DFT results

Task: estimate the transition-state theory on r2SCAN+rVV10 (no better than guessing on published processes) result for the initial uptake of dicarbonyl(cyclopentadienyl)(ethyl)ruthenium with no inhibitor on amorphous Si3N4 with 4.3 NH2 and 4.3 NH per 100 Å² versus amorphous SiO2 with 4.1 OH per 100 Å² (precursor pressure of 10 Pa) (remark: this method missed its lab check on sticking probabilities; first steps on ideal surfaces, not a film's selectivity; one patch of a glass that a learned potential made; the slab has a lower form; this approach missed its lab check on selectivity; uptake on SiO2 is rough).
Answer: log10[uptake rate on Si3N4 / uptake rate on SiO2] at 150 °C -5.6 and log10[uptake rate on Si3N4 / uptake rate on SiO2] at 250 °C -5.7

Q: What does r2SCAN give for an O atom (bonded to 3 Ga; 3.53 Å from the defect) at an O vacancy (charge +2; the missing O was bonded to 4 Ga; nearest metals Ga at 1.9 Å, Ga at 2.1 Å, Ga at 2.4 Å, Ga at 2.6 Å and Ga at 3.1 Å) in amorphous Ga2O3 (remark: not checked against measurements; a learned potential made the glass; without the cell's charged background, about 0.2 eV higher per unit of positive charge; with the core hole its sign may differ)?
A: The initial-state oxygen 1s core-electron binding energy minus its mean value in the film without defects is 0.47 eV and the O 1s BE shift (initial state only, same atom, defective minus pristine) is 0.38 eV.

Q: What does BEEF-vdW on rescaled rev-vdW-DF2 geometries give for B occupying a single Si vacancy 3.1 Å below the δ-Ni2Si(100) surface with Ni termination (indexed with b < a < c) (remark: the same calculation in rev-vdW-DF2 missed its lab check on pure metals)?
A: The segregation energy relative to the equivalent site 3.5 Å below the surface (negative if this site is favored) is 0.10 eV.

Q: What does RPBE//rev-vdW-DF2 give for the reaction Mo(N(CH3)2)* + O* → Mo(CH3NCH2)* + OH* on Mo(321) (remark: this method puts whole depositions too far uphill)?
A: The reaction energy relative to isolated adsorbed species, without coadsorbate interactions is 0.00 eV.

Task: estimate the r2SCAN+rVV10 result for a Ru atom (in C9H9O3Ru; bonded to 7 C) of the adsorbed product of the step Ru(dmbd)(CO)3 → C9H9O3Ru* + H* (Ru(dmbd)(CO)3 dissociates at a C-H bond of one of the diene's methyls; dmbd = 2,3-dimethylbutadiene) on clean Ru(0001) surface (surface coverage 0.99 nm⁻²) (remark: the product may have lower forms).
Answer: shortest Ru–C bond length 1.90 angstrom, d_max(Ru–C) 2.39 angstrom and perpendicular height above the outermost heavy atom of the adsorbate-free substrate 4.2 angstrom

Task: estimate the r2SCAN+rVV10 result for HBr on unpassivated CoSi2(111), Si-Co-Si trilayer-terminated (intact molecule, surface coverage 0.91 nm^-2) (remark: at best metastable, as a reacted form is lower in r2SCAN+rVV10).
Answer: E_def,surf 0.00 eV, adsorbate contribution to the deformation energy 0.01 eV, interaction term of the adsorption energy, with adsorbate and surface in their deformed geometries -0.24 eV, nonlocal dispersion contribution to the adsorption energy -0.12 eV, ΔZPE of adsorption 0.01 eV and highest harmonic wavenumber of the adsorbate 2291 cm⁻¹

Task: estimate the harmonic transition-state theory on RPBE//rev-vdW-DF2 result for the reaction Co(CH3NC(CH3)NCH2)(Me-amd)* → Co(Me-amd)* + CH3NC(CH3)NCH2* on Co(0001) (Me-amd: N,N'-dimethylacetamidinate).
Answer: log10 k_fwd (s⁻¹) at 200 °C 6.8, log10 k_fwd (s⁻¹) at 300 °C 8.1, log10 k_fwd (s⁻¹) at 400 °C 9.0 and common logarithm of the rate constant of the back reaction in s⁻¹ per site, at 300 °C and unit coverages -1.6

Q: What does HSE06 on r2SCAN geometries give for an O atom (bonded to 1 Ga and 2 Zn; 3.00 Å from the defect) at an O vacancy (charge 0; the missing O was bonded to 2 Ga and 1 Zn; nearest metals Ga at 1.5 Å, Ga at 1.6 Å, Zn at 2.0 Å, Zn at 2.7 Å and Zn at 3.6 Å) in amorphous gallium zinc oxide with an atomic Ga:Zn ratio of 1:2 (remark: such values missed their lab check; a learned potential made the glass)?
A: The C_Q (e²qQ/h) of ¹⁷O is 5.28 MHz.

Q: What does HSE06 on r2SCAN geometries give for a Zn atom (bonded to 5 O at 2.00 to 2.12 Å) in a-InGaZnO (In:Ga:Zn = 1:1:4) (defect-free, melt-quenched sample 1) (remark: such values missed their lab check; a learned potential made the glass)?
A: The ⁶⁷Zn quadrupolar coupling constant C_Q is 14.5 MHz.

Q: What does vdW-DF2 give for BuOH adsorbed on TiN(111), with a full layer of NH in the places of the next N (coverage 1.08 per nm², intact) (remark: not checked against measurements; an idealized termination)?
A: The adsorption energy, defined as E(adsorbate/surface) − E(surface) − E(free adsorbate) is -0.50 eV.

Task: estimate the r2SCAN on r2SCAN+rVV10 geometries result for a surface N atom (bonded to H and 3 Ga; level with the adsorbate-free surface's top heavy atom) beside reacted EtOH (split into C2H5O (on Ga) and H (on N)) on clean GaN(10-10) (surface coverage 1.01 nm⁻²) (remark: other products may be lower).
Answer: N Bader charge (ground state) -1.51 e and Bader charge on N in the core-hole state, including the charge of the hole -1.33 e

Task: estimate the LAK ΔSCF on r2SCAN geometries result for an O atom (neighbours Ga at 1.84 Å (which has 4 O), Ga at 1.90 Å (5 O), In at 2.34 Å (6 O)) in a-InGaZnO (In:Ga:Zn = 2:2:1) (defect-free, melt-quenched sample 1) (remark: not checked against measurements; a learned potential made the glass).
Answer: EB(O 1s) − ⟨EB(O 1s, defect-free film)⟩ 0.45 eV

Task: estimate the r2SCAN result for an O atom (bonded to 3 In and 1 Zn; 3.63 Å from the defect) at interstitial H (charge -1; as a hydroxyl; nearest metals In at 2.5 Å, Zn at 2.7 Å, In at 2.7 Å, In at 2.8 Å and Zn at 3.1 Å) in a-InGaZnO (In:Ga:Zn = 3:1:1) (remark: such values missed their lab check; a learned potential made the glass; it may ionize in a larger cell; metals trap two of the electrons, and in HSE06 such forms are almost never as stable as charge +1).
Answer: C_Q (e²qQ/h) of ¹⁷O 1.90 MHz and asymmetry parameter η of the electric field gradient tensor 0.45

Task: estimate the r2SCAN result for vacancy-assisted Mn migration in zirconium nitride (#225) (substitutional on the N site, paired with V_N) (remark: this method missed its lab check).
Answer: Ea for diffusion at constant cv 2.48 eV

Task: estimate the B3LYP-D4/C-PCM with no outer waters result for Ga(C2H8N2)2(H2O)2³⁺ (aq) (octahedral, singlet, ligand bound by 4 amine N; ligand, in any protonation state: ethylenediamine).
Answer: shortest bond length from Ga to the ligand's amine N 2.057 Å, longest bond length from Ga to the ligand's amine N 2.075 Å and r(Ga–O_water) 2.095 angstrom

Q: What does ωB97M-V/SMD//B3LYP-D4 give for the aqueous cleavage of the Si-Si bond of SiH-Si at a corner of a ten-atom cage cut from silicon and capped with H, as on a (111) face (a cluster model of silicon) by HF (adduct-free direct alternative to the lowest reaction path identified, at 1 M etchant with 3 more explicit waters) (remark: this method missed its lab check)?
A: The free energy of activation ΔG_act (25 °C, max. rise from reactants or any prior minimum) is 131.3 kJ mol⁻¹.

Q: What does r2SCAN molecular dynamics give for one impact of a neutral 6.8 eV Xe atom on clean Pt(111) surface (30° off normal, 0 K slab, initial line of flight 1.38 and 1.12 Å from two Pt atoms of the top layer, depth z positive into the slab from the outermost host atom) (remark: one trajectory, not a mean)?
A: The potential energy gain after 1.3 fs is -0.07 eV, the potential energy gain after 24 fs is -0.11 eV, the potential energy gain after 44.4 fs is -0.07 eV, the potential energy gain after 65 fs is 0.38 eV, the potential energy gain after 87.8 fs is 2.85 eV and the potential energy gain after 93.5 fs is 3.24 eV.

Q: What does r2SCAN+rVV10 give for the reaction Si-CH3 + HCl → Si-Cl + CH4 of one molecule with one Si-CH3 bond in Si27C18O45H54 model of organosilicate glass (SiCOH) with a methyl-to-silicon ratio of 2:3 (transition state of attack on Si (linked to 3 O, 1 C) with C leaving (linked to 3 H, 1 Si, at 111°/111°/111° to the bond), for one representative linkage of 1.84 Å) (remark: the glass is a bond-switching model)?
A: The Bader charge on the attacked Si atom is 3.17 e, the net atomic charge of the leaving C from Bader analysis is -0.55 e, the Bader charge on the Cl atom of the molecule is -0.67 e and the QTAIM charge of the transferred H atom is 0.17 e.

Task: estimate the r2SCAN + Boltzmann transport with a constant mean free path result for La4C5Cl2 (C2/m) (r2SCAN structure, axes b < c < a) (remark: this method missed its lab check; the bands' parts of the mean Hall coefficient nearly cancel, so unequal scattering could change even its sign).
Answer: Hall carrier concentration nH at 295 K (from the magnitude of the mean RH) 1.49 ×10²² cm⁻³ and 295 K Hall mobility per nm of MFP 1.45 cm²/Vs

Task: estimate the ωB97M-V//ωB97X-D3(BJ) result for the unimolecular decomposition TaH2F⁻ → F⁻ + TaH2 in vacuum (remark: not checked against measurements; a ground state's spin is unsure).
Answer: dissociation energy D_0 4.20 eV

Task: estimate the HSE06 on r2SCAN geometries result for an O atom (bonded to 2 In and 2 Zn; 2.74 Å from the defect) at an O vacancy holding two H (charge +2; as one H on metal and a hydroxyl; the missing O was bonded to 2 In and 2 Zn; nearest metals Zn at 1.9 Å, In at 2.2 Å, In at 2.2 Å, Zn at 2.6 Å and Zn at 3.5 Å) in a-InGaZnO (In:Ga:Zn = 2:1:1) (remark: such values missed their lab check; a learned potential made the glass).
Answer: C_Q (e²qQ/h) of ¹⁷O 2.17 MHz

Q: What does ωB97X-D3(BJ) give for the gas-phase reaction Mo(cyclo[CH2CHCHCHCHCHCH])(CO)2 + Si(OH)2(OSiH3)2 → MoH(cyclo[CH2CHCHCHCHCHCH])(OSi(OH)(OSiH3)2)(CO)2 (second reactant: a molecular model of a geminal silanol; surface modeled: silica)?
A: The q_Hirshfeld(Mo) in the first reactant is 0.37 e, the R_H–O (reacting bond in reactant 2) is 0.96 angstrom and the MBO(H–O) for the reacting bond in the second reactant is 0.93.

Task: estimate the rev-vdW-DF2 result for an ordered monolayer of the thiol C2H6S (R-SH → RS* + H*, R = ethyl, H* on a surface anion) on bare Cu2O(111) (3.23 molecules per nm², 1 per cell) (remark: a non-stoichiometric surface may be more stable; includes a rearrangement of the surface).
Answer: mean molecule–substrate bond count 2 per molecule and mean d(S_mol–Cu_surf) 2.17 angstrom

Q: What does r2SCAN+rVV10 give for the reaction SiMe2(NMe2)2 → SiMe2(NMe2)* + NMe2* (with further changes of bonds; SiMe2(NMe2)2 = bis(dimethylamino)dimethylsilane) on clean TiSi2(001) with the C54 structure (supercell area of 1.57 nm²) (remark: not checked against measurements; other bonds change too; the slab has a lower form)?
A: The final-state energy with products adsorbed, relative to reactants at infinite separation is -1.82 eV.